Simulation summary

The (10-11) surface of RbCeTe2 in R-3m (ending in half a plane of Rb over Te) was studied in r2SCAN+rVV10, where its E − E_VBM of occupied surface states equals 0.14 eV and its directionally averaged tensile surface stress equals 0.3 N/m. The (101̄1) surface of rhombohedral SrGa₂Sb₂ in R3̄m, No. 166 (terminated by Ga over Sb) was studied in r2SCAN+rVV10, where its specific surface energy equals 0.74 J/m2. Within r2SCAN+rVV10, an electron trapped by its own lattice distortion in tetragonal ordered Mg₀.₅Zn₀.₅Se in I4̄2d, No. 122 (remark: no self-trapped carrier was found) is found to have an E_trap of 0.00 eV. Within r2SCAN+rVV10, the random-alloy phase of CdZnSe (Cd fraction 0.114) in P6₃mc, No. 186 is found to have an average volume per atom of 23.1 A^3/atom.